First-principles data

| Compound | Functional | Remark | Static ε_zz of the film (z along the normal) |
|---|---|---|---|
| P63mc AlN(10-10) on Pm-3m RuAl(100) | r²SCAN+rVV10 | this method missed its lab check | 7.89 |
| fcc nickel(111) with a hexagonal silicon nitride (0001) overlayer | r²SCAN+rVV10 | this method missed its lab check | 7.78 |
| body-centered cubic molybdenum(110) with a trigonal calcium hydroxide (0001) overlayer | r²SCAN+rVV10 | this method missed its lab check | 4.32 |
| fcc nickel(111) with a B1 magnesium oxide (100) overlayer | r²SCAN+rVV10 | this method missed its lab check | 9.82 |
| P41212 SiO2(101) on monolayer ZrS2 | r²SCAN+rVV10 | this method missed its lab check | 4.08 |
| face-centered cubic platinum(111) with a monoclinic niobium pentoxide (100) overlayer | r²SCAN+rVV10 | it rests on a soft mode; this method missed its lab check | 40.2 |
| Pnma LaScO3(100) on P-6m2 WC(10-10) | r²SCAN+rVV10 | this method missed its lab check | 28.0 |
| α-Ta(100) with a monoclinic zirconia(11-1) overlayer | r²SCAN+rVV10 | this method missed its lab check | 19.4 |
| cubic iridium(111) with a hexagonal boron nitride (0001) overlayer | r²SCAN+rVV10 | this method missed its lab check | 3.25 |
| cubic titanium nitride (100) with a trigonal magnesium hydroxide (0001) overlayer | r²SCAN+rVV10 | this method missed its lab check | 4.05 |
| 3C-SiC(001) with a silica overlayer, slab 1 of 3 | r²SCAN+rVV10 | not checked against measurements | 3.79 |
| cubic titanium carbide (100) with a tetragonal magnesium fluoride (100) overlayer | r²SCAN+rVV10 | this method missed its lab check | 5.37 |